crystal; symmetry; case; method; remark; enthalpy of formation [eV/atom]
InO₈P₂Sb; C2/m; -; r²SCAN; -; -1.98
AsCd₂PRb₂; P3m1; -; PET-MAD-S 1.6 (machine-learned potential); -; -0.41
AlCu₃Ti; R-3m; R-3m order with 57% unlike pairs; GGA-PBEsol; -; -0.16
Ga₂STi₆; Fm-3m; -; HSE; -; -0.58
NaCuH2S2; Pm; -; SCAN; doubtful: it includes the strain energy of another functional's geometry; -0.51
SrGeF; R-3m; -; GGA-PBEsol; -; -2.20
RuTa; P4/nmm; -; SCAN+rVV10; -; -0.23
TaNbGe; P-62m; -; r²SCAN; -; -0.33
ZrNbI6; P-31m; -; DFT-LDA; doubtful: it includes the strain energy of another functional's geometry; -1.23
PPd₅Sn; P4/mmm; -; HSE; doubtful: it includes the strain energy of another functional's geometry; -0.72
Co4AgTi5; P4/mmm; -; r²SCAN; doubtful; -0.31
GeIr₂Zn; Fm-3m; -; GGA-PBEsol; -; -0.20
AuPt₂Sn₄; R-3m; -; OFR2; -; -0.42
MnRuPt2Ni2; P2/m; -; PET-OMat-S (machine-learned potential); -; -0.07
CaCu₄Mg₄Sr; P-1; -; r²SCAN; doubtful: it includes the strain energy of another functional's geometry; -0.07
Ge₃Si₃Sn₂; Amm2; -; SevenNet-l3i5 (machine-learned potential); -; 0.11
Bi₂HfSb; Cmc2₁; -; DFT-LDA; doubtful: it includes the strain energy of another functional's geometry; -0.18
Al₂CoRh₂; I4/mmm; -; HSE; doubtful: the cell isn't fully relaxed; -0.83
Al₃In₃N₅Sb; P3m1; -; PET-MAD-S 1.6 (machine-learned potential); -; -0.64
Sb₃Se₈V; R-3m; -; vdW-DF; doubtful: it includes the strain energy of another functional's geometry; -0.22
Cu₂ScTe₄Y; P2/m; -; WC; doubtful: it includes the strain energy of another functional's geometry; -0.77
Mg2HgZn2Se5; R3m; -; GGA-PBEsol; -; -0.77
Cd₃PbS₂Se₂; P1; P1 order with 50% unlike pairs; GGA-PBEsol; -; -0.51
Hf6CuGa2; P-62m; -; HSE; doubtful: it includes the strain energy of another functional's geometry; -0.30